Computed values

## UCm4O10 (space group I4/m)
DFT-r2SCAN results
heat of formation with spin-orbit effects included: -3.393 eV atom⁻¹
electronic density of states N(E_F) with SO coupling: 0.31 per eV per atom

## Ra₅CmO₆ (space group C2/m)
DFT-r2SCAN results
heat of formation with spin-orbit effects included: -2.584 eV atom⁻¹
electronic density of states N(E_F) with SO coupling: 0.19 per eV per atom

## Cm₂SiBr₂ (space group P-3m1)
r2SCAN+rVV10 results
heat of formation with spin-orbit effects included: -1.400 eV atom⁻¹
electronic density of states N(E_F) with SO coupling: 0.12 per eV per atom

## Pa4CmO10 (space group R-3m)
DFT-r2SCAN results
heat of formation with spin-orbit effects included: -3.867 eV atom⁻¹
electronic density of states N(E_F) with SO coupling: 0.61 per eV per atom